- Hf2SiGeO8 (space group P-1): PBE theoretical band gap 2.91 eV
- 4H-carborundum, (10-10) face, 10.7 Å film, hydrogen-capped: HSEsol theoretical band gap 3.47 eV; vs expt.: bulk SiC (4H, P63mc): band gap 3.2 eV (298 K)
- VTi5C6 (space group C2/m): PBEsol theoretical band gap 0.00 eV
- rock-salt indium mononitride, (001) face, 9.4 Å film: LDA theoretical band gap 0.00 eV; vs expt.: bulk InN (wurtzite, P63mc): band gap 0.7 eV (298 K, approximate)
- orthorhombic tridymite (silicon(IV) oxide) (space group C222_1): HSE06@PBE theoretical band gap 7.36 eV; vs expt.: SiO2 (phase not stated): band gap 9.0 eV (indirect)
- NaGaSe2 (space group I4/mcm), (101) surface, 4.9 Å film: PBE+D3(BJ) theoretical band gap 1.95 eV
- Hf2CN (space group C2/m), (010) face, 4.9 Å film: rev-vdW-DF2 theoretical band gap 0.00 eV
- CrB2, (11-20) film, about 7 Å thick, with Mo for the outermost Cr: PBEsol theoretical band gap 0.00 eV